Within r2SCAN, EuIrGe2 in Cmcm is found to have a maximum local spin magnetic moment μ_spin within a sphere of 6.74 μ_B. Within r2SCAN+rVV10, TlYGeCl₆ in P312 is found to have a me* in the ab plane of 2.1 m_0 and an effective electron mass in the c direction of 1.2 m_0. Ba₂Pd₄AuSb₃ in P4̄m2 was studied in r2SCAN, where its theoretical density equals 8.75 g/cm³. InAsSe in Pnma was studied in r2SCAN+rVV10, where its modulus of rigidity equals 13.1 GPa, its Young modulus equals 33.0 GPa, its Poisson ratio (ν) equals 0.26, its theoretical density equals 5.56 g/cm³, its bulk modulus equals 20.2 GPa and its elastic anisotropy (universal index) equals 7.3. 193Ir Mössbauer spectroscopy of ScHfRuIr in F4̄3m was studied in r2SCAN, where its isomer shift (IS) at the Ir site relative to Ir metal equals 1.29 mm/s and its Ir Mössbauer ΔEQ equals 0.00 mm/s. Ag₂Au₃Ga₂ in C2/m was studied in r2SCAN, where its ΔHf equals -0.07 eV per atom. Sr5Ca3Co6Fe2O24 in P1 was studied in r2SCAN+U, where its orbital-resolved DOS at EF for Sr 4d (eV⁻¹ per Sr atom) equals 0.003, its orbital-resolved DOS at EF for Ca 3d (eV⁻¹ per Ca atom) equals 0.004, its orbital-resolved DOS at EF for Co 3d (eV⁻¹ per Co atom) equals 0.10, its orbital-resolved DOS at EF for Fe 3d (eV⁻¹ per Fe atom) equals 0.12 and its orbital-resolved DOS at EF for O 2p (eV⁻¹ per O atom) equals 0.13. Within r2SCAN + spin-orbit coupling, Cs₂LiScI₆ in P3̄m1 is found to have a r2SCAN Eg w/ SOC of 2.39 eV. NiRh3Pt4 in I4/mmm was studied in r2SCAN, where its calculated band gap with SOC equals 0.00 eV. YSc₂Al₉ in P4/mmm was studied in r2SCAN, where its incompressibility equals 90 GPa. Within r2SCAN, Li₄CdGe₂S₇ in Cc is found to have a formation energy relative to the convex hull of 0.0 meV/atom, an atomization energy per atom of 3.58 eV per atom and a theoretical density of 2.89 g/cm³. In the lab, it shows a density of 2.926 g/cm³ (monoclinic, X-ray density). Within r2SCAN, Rh2Pt3Cu3 in Immm is found to have an orbital-resolved DOS at EF for Rh 4d (eV⁻¹ per Rh atom) of 1.05, an orbital-resolved DOS at EF for Pt 5d (eV⁻¹ per Pt atom) of 0.48 and an orbital-resolved DOS at EF for Cu 3d (eV⁻¹ per Cu atom) of 0.22. TlCu2SnCl8 in P-1 was studied in r2SCAN+rVV10, where its cell volume per atom equals 25.5 Å3/atom. MoPt12Ga3 in P4/mmm was studied in r2SCAN + spin-orbit coupling, where its MAE density equals 0.27 MJ/m³ and its MCA energy equals 0.41 meV per magnetic atom. CeVBr₆ in C2/m was studied in r2SCAN+U+rVV10 shifted to the HSE06 gap, where its direct absorption onset at α = 10 μm⁻¹ equals 1.75 eV and its ideal PCE at 0.5 μm absorber thickness (direct transitions only) equals 25.6 %. YbAl₂Cl₈ in I4₁/acd was studied in r2SCAN+rVV10 shifted to the HSE06 gap, where its direct absorption onset at α = 1 μm⁻¹ equals 4.62 eV, its calculated absorption threshold measured from the band-gap energy equals 0.76 eV, its direct absorption onset at α = 10 μm⁻¹ equals 4.92 eV, its α at 589 nm (direct transitions only) equals 0.00 per μm and its ideal PCE at 0.5 μm absorber thickness (direct transitions only) equals 0.0 %.